{"compound": "MgAu2In", "space_group": "Fm-3m, #225", "method": "PBEsol", "incompressibility [GPa]": 103}